{"formula": "Co3AgCu3", "sg": "P6_3mc, hexagonal", "xc": "MACE-MPA-0 (machine-learned potential)", "Hill shear modulus [GPa]": 54.22, "Young's modulus (Voigt–Reuss–Hill average) [GPa]": 143.8, "elastic stiffness c11 [GPa]": 235.7, "elastic stiffness c12 [GPa]": 131.1, "elastic stiffness c13 [GPa]": 70.04, "elastic stiffness c33 [GPa]": 235.9}
{"formula": "Ba3SrSe3Te", "sg": "Immm", "xc": "hybrid DFT (HSE06)", "Hill shear modulus [GPa]": 22.20, "Young's modulus (Voigt–Reuss–Hill average) [GPa]": 55.51, "mixing energy relative to Ba4Se3Te and Sr4Se3Te in the I4/mmm structure [meV per atom]": 9.319, "Poisson's ratio νH in the Hill approximation": 0.250, "isotropic aggregate VP [km/s]": 3.703, "polycrystalline transverse sound velocity [km/s]": 2.137}
{"formula": "MgCd2Y3PtCu2", "sg": "Amm2", "xc": "PET-OMat-S (machine-learned potential)", "Hill shear modulus [GPa]": 25.61, "Young's modulus (Voigt–Reuss–Hill average) [GPa]": 68.70, "highest zone-center phonon frequency of the computed cell [cm⁻¹]": 260.9, "mixing energy relative to Mg3Y3PtCu2 and Cd3Y3PtCu2 in the P-62m structure [meV per atom]": -7.095, "Poisson's ratio νH in the Hill approximation": 0.342, "isotropic aggregate VP [km/s]": 3.857}
{"formula": "Cs2TcBr4I2", "sg": "I4/mmm, tetragonal", "xc": "PET-OMAD-S (machine-learned potential)", "Hill shear modulus [GPa]": 6.33, "Young's modulus (Voigt–Reuss–Hill average) [GPa]": 16.48, "elastic stiffness c11 [GPa]": 21.78, "elastic stiffness c12 [GPa]": 8.81, "elastic stiffness c13 [GPa]": 11.86, "elastic stiffness c33 [GPa]": 16.05}
{"formula": "Hf4VN4", "sg": "I4/m, tetragonal", "xc": "PET-OMat-S (machine-learned potential)", "Hill shear modulus [GPa]": 110.3, "Young's modulus (Voigt–Reuss–Hill average) [GPa]": 281.9, "elastic stiffness c11 [GPa]": 327.2, "elastic stiffness c12 [GPa]": 178.9, "elastic stiffness c13 [GPa]": 107.3, "elastic stiffness c33 [GPa]": 460.6}
{"formula": "MgZrAg", "sg": "P4/nmm, tetragonal", "xc": "MACE-MPA-0 (machine-learned potential)", "Hill shear modulus [GPa]": 29.38, "Young's modulus (Voigt–Reuss–Hill average) [GPa]": 76.93, "elastic stiffness c11 [GPa]": 110.8, "elastic stiffness c12 [GPa]": 48.98, "elastic stiffness c13 [GPa]": 58.70, "elastic stiffness c33 [GPa]": 67.99}
{"formula": "Ca2PoTe", "sg": "P4/mmm, tetragonal", "xc": "DFT (r2SCAN)", "Hill shear modulus [GPa]": 24.62, "Young's modulus (Voigt–Reuss–Hill average) [GPa]": 60.71, "mixing energy relative to CaPo and CaTe in the Fm-3m structure [meV per atom]": 5.042, "Poisson's ratio νH in the Hill approximation": 0.233, "isotropic aggregate VP [km/s]": 3.717, "polycrystalline transverse sound velocity [km/s]": 2.193}
{"formula": "AZTS", "sg": "I-42m, tetragonal", "xc": "DFT (PBEsol)", "Hill shear modulus [GPa]": 18.72, "Young's modulus (Voigt–Reuss–Hill average) [GPa]": 51.31, "elastic stiffness c11 [GPa]": 77.15, "elastic stiffness c12 [GPa]": 57.86, "elastic stiffness c13 [GPa]": 59.54, "elastic stiffness c33 [GPa]": 89.91}